DFT-PBE gives a Ba2Pt2Zn(001) slab (Immm) a work function φ of 1.97 eV. DFT-r2SCAN gives a SrPd2As2(101) slab (I4/mmm) a work function φ of 4.60 eV. r2SCAN+rVV10 predicts that the (10-10) surface of LiZr2Te3 (P63/mmc) has a work function φ of 4.27 eV. r2SCAN+rVV10 predicts that a RuAsTe(001) slab (P21/c) has a work function φ of 4.71 eV.